According to r2SCAN, B_i in fluorite-type cobalt disilicide [Fm-3m] (remark: with one Co atom pushed out of its site, with the framework broken) has a B–host binding energy for a single guest atom of -1.51 eV.
At the r²SCAN+rVV10 level, Ga2SiSe [I-42d] shows a cell volume per atom of 22.9 Å^3/atom.
According to r2SCAN, ErInTe2 [R-3m] has a modulus of rigidity (G) of 21 GPa and an elastic modulus (E) of 53 GPa.
At the r²SCAN+rVV10 level, LiPrP [P6_3/mmc] shows a ΔEf of -1.17 eV per atom.